Simulation summary

| Formula | Case | Theory | Remark | Result |
|---|---|---|---|---|
| reaction iPr-dad* → CH3CH(CH3)NCHCHNC(CH3)CH3* + H* on Ni/Si-terminated NiSi(010) (axes b < a < c) | iPr-dad: 1,4-diisopropyl-1,4-diazabutadiene | rev-vdW-DF2 | - | C-H distance in the transition state (breaking bond) 1.68 Å; magnitude of the transition state's imaginary frequency (rigid slab) 551 cm-1; net Bader charge on the adsorbate in the transition state -1.96 e; zero-point correction to the forward barrier -0.21 eV |
| reaction Rh(acac)(cod)* + O* → Rh(CH3C(O)CHC(CH2)O)(cod)* + OH* on Rh(111) precovered with 7.6 O per nm² | 1.57 nm² cell, acac: acetylacetonate, cod: 1,5-cyclooctadiene | rev-vdW-DF2 | the layer has a lower arrangement that the search missed; the layer rearranges into a higher form than its reference, and a lower one may exist; the search may have missed a lower arrangement of the layer | C-H distance in the transition state (breaking bond) 1.33 Å; H-O distance in the transition state (forming bond) 1.28 Å; magnitude of the transition state's imaginary frequency (rigid slab) 1259 cm-1; net Bader charge on the adsorbate in the transition state -0.34 e; zero-point correction to the forward barrier -0.16 eV |